{"formula": "ordered Rb0.8K0.2I", "sg": "Immm", "case": "neutral interstitial hydrogen, 30-atom cell", "xc": "WC", "total magnetization of the cell [μ_B]": 1, "largest on-site spin moment [μ_B]": 0.661}
{"formula": "InFeB2O6", "sg": "R-3", "case": "indium-site mercury, 1 in 7", "xc": "HSE06 hybrid DFT", "remark": "not the ground state", "total magnetization of the cell [μ_B]": 34, "largest on-site spin moment [μ_B]": 4.250}
{"formula": "double perovskite Cs2NaCeCl6", "case": "cesium-site barium, 1 in 8", "xc": "PBEsol+SOC", "remark": "doubtful: the moment doesn't fit the electron count, so bands are partly filled on this k-mesh", "total magnetization of the cell [μ_B]": 4.797, "largest on-site spin moment [μ_B]": 1.142, "maximum absolute local orbital moment [μ_B]": 0.986}
{"formula": "alpha-molybdenum(VI) oxide", "sg": "Pnma", "case": "molybdenum-site manganese, 25% Mn", "xc": "LDA+U", "total magnetization of the cell [μ_B]": 1, "largest on-site spin moment [μ_B]": 1.387}
{"formula": "Ruddlesden–Popper Sr3Ti2O7", "case": "titanium-site cobalt, 1 in 4", "xc": "DFT-LDA", "total magnetization of the cell [μ_B]": 1, "largest on-site spin moment [μ_B]": 0.688}
{"formula": "Mg2CdZn3S6", "sg": "Cm", "case": "sulfur-site bromine (next to 2 Cd and 2 Zn), 1 in 12", "xc": "DFT (PBEsol)", "remark": "doubtful: it relaxed to a cell whose proportions differ from the given one's by over 8%", "total magnetization of the cell [μ_B]": 0.556, "largest on-site spin moment [μ_B]": 0.048}
{"formula": "ordered PbSe0.375Te0.625", "sg": "P-4m2", "case": "neutral tellurium-site vacancy (site 4 of 4), 32-atom cell", "xc": "r²SCAN+rVV10", "total magnetization of the cell [μ_B]": 0.000, "largest on-site spin moment [μ_B]": 0.000}
{"formula": "Hf2MoO6", "sg": "P-1", "case": "W substituting for Mo, 1 in 4", "xc": "HSE06 hybrid DFT", "total magnetization of the cell [μ_B]": 8, "largest on-site spin moment [μ_B]": 1.594}
{"formula": "SnGeO4", "sg": "Cmmm", "case": "As substituting for O (next to 2 Ge and 1 Sn), 1 in 16", "xc": "DFT (PBEsol)", "total magnetization of the cell [μ_B]": 0.969, "largest on-site spin moment [μ_B]": 0.410}
{"formula": "tetragonal STO", "sg": "I4/mcm", "case": "titanium-site manganese, 1 in 8", "xc": "OFR2", "total magnetization of the cell [μ_B]": 3, "largest on-site spin moment [μ_B]": 2.613}
{"formula": "Ca2AsI", "sg": "P3m1", "case": "Sn substituting for As, 25% Sn", "xc": "DFT-LDA", "remark": "doubtful: the moment doesn't fit the electron count, so bands are partly filled on this k-mesh", "total magnetization of the cell [μ_B]": 0.727, "largest on-site spin moment [μ_B]": 0.172}
{"formula": "NiC4N2H8O4", "sg": "C2/m", "case": "oxygen-site chlorine, 1 in 8", "xc": "vdW-DF", "total magnetization of the cell [μ_B]": 5, "largest on-site spin moment [μ_B]": 1.568}
{"formula": "Na2HgSe2", "sg": "I4/mmm", "case": "neutral mercury-site vacancy, 25-atom cell", "xc": "DFT-LDA", "remark": "doubtful: the moment doesn't fit the electron count, so bands are partly filled on this k-mesh", "total magnetization of the cell [μ_B]": 1.877, "largest on-site spin moment [μ_B]": 0.502}
{"formula": "ordered MgS0.25Te0.75", "sg": "Pmm2", "case": "sulfur-site phosphorus, 1 in 4", "xc": "r²SCAN+D3(BJ)-ATM", "total magnetization of the cell [μ_B]": 1, "largest on-site spin moment [μ_B]": 0.482}
{"formula": "Y2MnSnO6", "sg": "R3", "case": "Bi substituting for Y (site 2 of 2), 1 in 8", "xc": "SOGGA", "total magnetization of the cell [μ_B]": 20, "largest on-site spin moment [μ_B]": 4.402}
{"formula": "KH2PO4 (KDP)", "sg": "Fdd2", "case": "phosphorus-site silicon, 1 in 4", "xc": "DFT-LDA", "total magnetization of the cell [μ_B]": 1, "largest on-site spin moment [μ_B]": 0.268}
{"formula": "Sr3V2O8", "sg": "R-3m", "case": "H substituting for O (2-fold site), 1 in 16", "xc": "HSE06 hybrid DFT", "total magnetization of the cell [μ_B]": 1, "largest on-site spin moment [μ_B]": 0.902}
{"formula": "Hg3ZrS2Cl6", "sg": "P21/c", "case": "Au substituting for Hg (site 1 of 2), 1 in 6", "xc": "N12", "remark": "doubtful", "total magnetization of the cell [μ_B]": 0.982, "largest on-site spin moment [μ_B]": 0.369}
{"formula": "2H-cuprous aluminate", "case": "copper-site platinum, 1 in 8", "xc": "DFT (PBEsol)", "remark": "doubtful", "total magnetization of the cell [μ_B]": 0.250, "largest on-site spin moment [μ_B]": 0.064}
{"formula": "ordered AgGaSe0.5Te1.5", "sg": "C2", "case": "tellurium-site antimony (site 2 of 2), 1 in 12", "xc": "DFT (PBEsol)", "remark": "doubtful", "total magnetization of the cell [μ_B]": 0.215, "largest on-site spin moment [μ_B]": 0.044}
{"formula": "SiO2 (silica)", "sg": "P-1", "case": "silicon-site platinum (site 1 of 2), 1 in 12", "xc": "DFT (PBEsol)", "total magnetization of the cell [μ_B]": 2}
{"formula": "Cs2AgAs", "sg": "Cmcm", "case": "neutral Cs vacancy, 32-atom cell", "xc": "DFT (PBEsol)", "remark": "doubtful", "total magnetization of the cell [μ_B]": 0.213, "largest on-site spin moment [μ_B]": 0.030}
{"formula": "Co2In3", "sg": "P-3m1", "case": "neutral cobalt-site vacancy, 30-atom cell", "xc": "HSE06 hybrid DFT", "remark": "doubtful", "total magnetization of the cell [μ_B]": 15.61}
{"formula": "YGaAl6N8", "sg": "P-42m", "case": "neutral aluminum-site vacancy (site 1 of 3), 32-atom cell", "xc": "PBEsol+SOC", "remark": "doubtful: the cell, or its vacuum, may be too small for this result", "total magnetization of the cell [μ_B]": 0.999, "largest on-site spin moment [μ_B]": 0.311}